Q: What does r2SCAN+rVV10 give for a neutral missing Se atom (v_Se) in Sr3MgCdAs2Se2 (space group R3m) (Se-rich)?
A: The defect formation energy is 5.20 eV.

Task: estimate the r²SCAN result for SbB4As3O16 (space group R3).
Answer: mean atomic volume 16.7 Å^3/atom

Q: What does r²SCAN give for BaInI3 (space group P63/m)?
A: The shear modulus is 12 GPa and the modulus of elasticity in tension is 30 GPa.

Task: estimate the r²SCAN result for the (11-20) surface of PbZrO3 (space group R3c).
Answer: surface energy 1.21 J/m2

Task: estimate the r2SCAN+rVV10 result for Cs2UO4 (cesium monouranate) (space group I4/mmm).
Answer: bulk elastic modulus 56 GPa

Q: What does HSE06 give for KGaSb4Si2Se12 (space group P-42c)?
A: The calculated energy gap is 2.42 eV.

Q: What does r²SCAN give for YHf2WRe5 (space group C2221)?
A: The mean atomic volume is 17.8 Å^3/atom.

Task: estimate the r²SCAN result for MgTiGaB3 (space group P-3m1).
Answer: bulk elastic modulus 144 GPa

Q: What does r²SCAN give for Hf3TaC4 (space group R-3m)?
A: The calculated energy gap is 0.00 eV.

Measurements on SrC2 (I4/mmm) find a formation enthalpy of -18 kcal/mol (298 K).
Task: estimate the r²SCAN result for SrC2 (space group P3121).
Answer: E_form -0.14 eV/atom

Task: estimate the r2SCAN+rVV10 result for CsCa2Cl5 (space group P-1).
Answer: E_form -2.68 eV/atom

Q: What does r2SCAN+U+rVV10 give for the (10-10) surface of Tl2TiF6 (space group P-3m1)?
A: The surface energy is 0.28 J/m2.